Computed values

orthorhombic gallium aluminum antimonide Ga5Al3Sb8 [#38], Si atom occupying an Al lattice site (Si(Al)) (site 2 of 2), substitution level 1/6
functional: vdW-DF-cx
calculated energy of the lowest unoccupied state relative to the highest occupied state: 0.000 eV

Co3B2O6 [Pnnm]
functional: SOGGA11
remark: not the ground state
calculated energy of the lowest unoccupied state relative to the highest occupied state: 0.000 eV

cubic cesium cobalt hydride Cs3CoH6 [#225], neutral Cs monovacancy (V(Cs)) (6-fold site), calculated in a cell of 30 atoms
functional: HSE06 hybrid DFT
calculated energy of the lowest unoccupied state relative to the highest occupied state: 1.927 eV
net spin magnetisation per cell: 1 μB
maximum site-projected spin moment: 1.165 μB

hexagonal beryllium lanthanum lutetium sulfide BeLa3LuS7 [#173], Br atom occupying a S lattice site (Br(S)) (site 1 of 3), substitution level 1/14
functional: HSE06 hybrid DFT
calculated energy of the lowest unoccupied state relative to the highest occupied state: 0.000 eV

trigonal tantalum niobium vanadium carbide Ta6NbVC4 [#156]
functional: HSE06 hybrid DFT
calculated energy of the lowest unoccupied state relative to the highest occupied state: 0.000 eV

graphite (carbon) [#194], substitutional Cl dopant (Cl(C)) (site 2 of 2), x_Cl = 2.78%
functional: DFT (PBEsol)
remark: doubtful: the moment doesn't fit the electron count, so bands are partly filled on this k-mesh
calculated energy of the lowest unoccupied state relative to the highest occupied state: 0.000 eV

monoclinic Ge8Si3Sn5 [#6], P atom occupying a Ge lattice site (P(Ge)) (site 2 of 8), x_P = 6.25%
functional: PBEsol+D3(BJ)
calculated energy of the lowest unoccupied state relative to the highest occupied state: 0.000 eV

rhombohedral potassium sodium gold arsenide KNa2Au3As2 [#166], Sr atom occupying a Na lattice site (Sr(Na)), substitution level 1/8
functional: DFT (PBEsol)
calculated energy of the lowest unoccupied state relative to the highest occupied state: 0.000 eV

orthorhombic ZnGeO3 (zinc metagermanate) [#62], Ag atom occupying a Ge lattice site (Ag(Ge)), substitution level 1/8
functional: GW (G0W0 from r2SCAN)
calculated energy of the lowest unoccupied state relative to the highest occupied state: 1.568 eV

rhombohedral perovskite lanthanum aluminate, Sn atom occupying an Al lattice site (Sn(Al)), substitution level 1/8
functional: HSE06 hybrid DFT
calculated energy of the lowest unoccupied state relative to the highest occupied state: 0.000 eV

Ca2PdH4 [I4/mmm], neutral Cu interstitial, 35-atom cell
functional: HSE06 hybrid DFT
calculated energy of the lowest unoccupied state relative to the highest occupied state: 0.000 eV

monoclinic Ca6Ge2O [#14], neutral interstitial N (N(i)), calculated in a cell of 36 atoms
functional: r2SCAN+rVV10
calculated energy of the lowest unoccupied state relative to the highest occupied state: 0.134 eV

triclinic CdGa2Se2Te2 [#1], neutral Ga monovacancy (V(Ga)) (site 2 of 2), calculated in a cell of 35 atoms
functional: HSE12s
calculated energy of the lowest unoccupied state relative to the highest occupied state: 0.619 eV
net spin magnetisation per cell: 1 μB
maximum site-projected spin moment: 0.381 μB

chalcopyrite copper indium sulfide, Mo atom occupying a Cu lattice site (Mo(Cu)), x_Mo = 25%
functional: DFT (PBEsol)
calculated energy of the lowest unoccupied state relative to the highest occupied state: 0.000 eV

triclinic mercury bismuth telluride Hg5BiTe6 [#1], short dopant–dopant distance
functional: DFT-LDA
calculated energy of the lowest unoccupied state relative to the highest occupied state: 0.000 eV

rhombohedral strontium tin iodide Sr2SnI6 [#166], In atom occupying a Sn lattice site (In(Sn)), substitution level 1/4
functional: DD-r2SCANH
calculated energy of the lowest unoccupied state relative to the highest occupied state: 1.202 eV
maximum site-projected spin moment: 0.391 μB

triclinic As4Ga3In3P2 [#1], neutral antisite In on the As sublattice (In(As)) (site 1 of 4), calculated in a cell of 24 atoms
functional: HSE06 hybrid DFT
calculated energy of the lowest unoccupied state relative to the highest occupied state: 0.000 eV

triclinic BiTaO4 (bismuth tantalate) [#2], Co atom occupying a Ta lattice site (Co(Ta)) (site 1 of 2), substitution level 1/4
functional: DFT (PBEsol)
calculated energy of the lowest unoccupied state relative to the highest occupied state: 0.164 eV

orthorhombic Mg2C3 (magnesium sesquicarbide) [#58], Re atom occupying a Mg lattice site (Re(Mg)), x_Re = 12.5%
functional: HSE06 hybrid DFT
remark: doubtful: the moment doesn't fit the electron count, so bands are partly filled on this k-mesh
calculated energy of the lowest unoccupied state relative to the highest occupied state: 0.000 eV
net spin magnetisation per cell: 0.501 μB
maximum site-projected spin moment: 0.259 μB

Ba2InGaO5 [Ima2], Cd substituting for Ga, 1 in 4
functional: HSE06 hybrid DFT
remark: doubtful: the run may have ended in a false, metastable or unconverged electronic or spin state
calculated energy of the lowest unoccupied state relative to the highest occupied state: 0.000 eV
net spin magnetisation per cell: 0.500 μB
maximum site-projected spin moment: 0.153 μB

rhombohedral cesium chromium selenide CsCrSe2 [#166], P atom occupying a Se lattice site (P(Se)), substitution level 1/14
functional: HSE06 hybrid DFT
calculated energy of the lowest unoccupied state relative to the highest occupied state: 0.704 eV
net spin magnetisation per cell: 20 μB
maximum site-projected spin moment: 3.245 μB

tetragonal Pb3Se2SnTe2 [#99], Li atom occupying a Sn lattice site (Li(Sn)), substitution level 1/4
functional: SOGGA
calculated energy of the lowest unoccupied state relative to the highest occupied state: 0.000 eV

cubic calcium lanthanum oxide CaLa2O4 [#227], N atom occupying an O lattice site (N(O)), substitution level 1/32
functional: WC
remark: doubtful: the cell's symmetry or starting geometry may have kept it from a lower structure
calculated energy of the lowest unoccupied state relative to the highest occupied state: 0.000 eV

triclinic F13SSr4Zn3 [#1], distant dopant pair
functional: HSE06 hybrid DFT
calculated energy of the lowest unoccupied state relative to the highest occupied state: 4.328 eV

orthorhombic Ag2BiSbSe4 [#74]
functional: rMS-RPBEl
calculated energy of the lowest unoccupied state relative to the highest occupied state: 0.176 eV

NaNbO3 [R3c], neutral O vacancy, 40-atom cell
functional: HSE12
calculated energy of the lowest unoccupied state relative to the highest occupied state: 0.000 eV
maximum site-projected spin moment: 0.126 μB

rhombohedral Ga5In2P3Sb4 [#160]
functional: GAM
calculated energy of the lowest unoccupied state relative to the highest occupied state: 0.000 eV

tetragonal scandium aluminum nitride Sc5Al3N8 [#99], neutral Sc monovacancy (V(Sc)) (site 1 of 4), calculated in a cell of 32 atoms
functional: HSE06 hybrid DFT
calculated energy of the lowest unoccupied state relative to the highest occupied state: 0.000 eV

cubic potassium rubidium uranium oxide KRbU2O6 [#225]
functional: LDA+U
calculated energy of the lowest unoccupied state relative to the highest occupied state: 2.915 eV

2H-molybdenum diselenide, Au atom occupying a Mo lattice site (Au(Mo)), x_Au = 25%
functional: rVV10
calculated energy of the lowest unoccupied state relative to the highest occupied state: 0.000 eV

monoclinic vanadium titanium oxide V2Ti2O7 [#12], Fe atom occupying a Ti lattice site (Fe(Ti)), substitution level 1/6
functional: r2SCAN+rVV10
calculated energy of the lowest unoccupied state relative to the highest occupied state: 0.000 eV

CaWO4 [I41/amd], F substituting for O, 1 in 24
functional: r2SCAN0
calculated energy of the lowest unoccupied state relative to the highest occupied state: 3.596 eV
net spin magnetisation per cell: 1 μB